First-principles data

* (101) face of alpha-cristobalite SiO2 with 2.4 O-bound trimethylsilyl groups and 2.4 OH groups per square nanometre, surface O atom (bonded to H and Si, and to Al of the adsorbate; 3.4 Å below the adsorbate-free surface's top heavy atom) beside intact adsorbed AlMe3, at a coverage of 0.61/nm²: PBEsol ΔSCF on r2SCAN+rVV10 geometries (remark: its lab check passed, but had no case like this; one of several forms of this termination) oxygen 1s ionisation energy referred to the adsorbate-free surface's vacuum level after calibration against a single measured line 538.74 eV, O 1s relative binding energy (substrate line set to zero) 1.51 eV
* bare m-HfO2(-111) surface, surface O atom (bonded to 2 Hf, and to Si of the adsorbate; 0.1 Å above the adsorbate-free surface's top heavy atom) beside reacted SiH4 (split into SiH3 (on O) and H (on Hf)), at a coverage of 0.76/nm²: r2SCAN ΔSCF on r2SCAN+rVV10 geometries (remark: its lab check passed, but had no case like this; other products may be lower) oxygen 1s ionisation energy referred to the adsorbate-free surface's vacuum level after calibration against a single measured line 535.92 eV, O 1s relative binding energy (substrate line set to zero) 0.44 eV, O 1s initial-state shift vs. the substrate line -0.23 eV, final-state term of ΔE_B(O 1s) relative to the substrate peak 0.67 eV
* a-Al2O3 (7.2 OH/nm²), surface O atom (bonded to 3 Al; accepting an H bond from O; 2.9 Å below the adsorbate-free surface's top heavy atom) beside intact adsorbed TiI4, at a coverage of 0.90/nm²: HSE06 ΔSCF on r2SCAN+rVV10 geometries (remark: its lab check passed, but had no case like this; one small patch, and a learned potential made the glass; the surface is metastable, as it has a lower form; partly dissociated, with a bond stretched by over 18%; a bond of the surface opens) oxygen 1s ionisation energy referred to the adsorbate-free surface's vacuum level after calibration against a single measured line 535.92 eV, O 1s relative binding energy (substrate line set to zero) -0.07 eV